Computed values

We ran r²SCAN on D024 TiPd$_3$ (space group P6$_3$/mmc) (evaluated at temperature T = 600 K) and found that its third-order force as a percentage of the second-order force for classical thermal displacements is 24, its percentage contribution of four-phonon processes to the scattering of heat-carrying phonons is 12 and its 100 × κ$_C$/(κ$_P$ + κ$_C$) is 19.